First-principles data

Q: What does PBEsol give for PtNi2 (P-3m1)?
A: The lattice constant a is 2.629 Å and the c lattice constant is 6.154 Å.

Task: estimate the SCAN result for a (110) slab of zinc-blende BP (F-43m) (t_film = 8.0 Å) (remark: doubtful: it includes the strain energy of another functional's geometry).
Answer: surface energy γ 2.15 J/m2

Q: What does PET-OMat-S (machine-learned potential) give for V(Ga)^0 in gallium antimonide GaSb (P3m1) (in the antimony-rich limit, using a cell of 36 atoms)?
A: The energy of formation is 1.57 eV.

Task: estimate the MACE-MPA-0 (machine-learned potential) result for ordered In0.75Ga0.25Sb0.25P0.75 (R3m).
Answer: formation energy from the elements -0.20 eV per atom